Within phonons alone in PBEsol, at 300 K, orthorhombic Pd3In (space group Pmma) is found to have an electronic mean free path ℓ at T = 300 K of 18.8 nm.
Within phonons alone in PBEsol, at 300 K, tetragonal LuGaAl2 (space group P4/mmm) is found to have an electronic mean free path ℓ at T = 300 K of 13.5 nm.
Within phonons alone in PBEsol, at 300 K, ZrCu2Be3 (space group P6/mmm) is found to have an electronic mean free path ℓ at T = 300 K of 8.9 nm.
Within phonons alone in PBEsol, at 300 K, hexagonal PbNbSe2 (space group P-6m2) is found to have an electronic mean free path ℓ at T = 300 K of 8.2 nm.
NaCl-type scandium antimonide was studied in phonons alone in PBEsol, at 300 K, where its electronic mean free path ℓ at T = 300 K equals 25.5 nm.
cubic RhPdCuGa (space group F-43m) was studied in phonons alone in PBEsol, at 300 K, where its electronic mean free path ℓ at T = 300 K equals 44.2 nm.
orthorhombic NaLiHg2 (space group Cmcm) was studied in phonons alone in PBEsol, at 300 K, where its electronic mean free path ℓ at T = 300 K equals 6.5 nm.
YScAu2Si2 (space group P-6m2) was studied in phonons alone in PBEsol, at 300 K, where its electronic mean free path ℓ at T = 300 K equals 20.1 nm.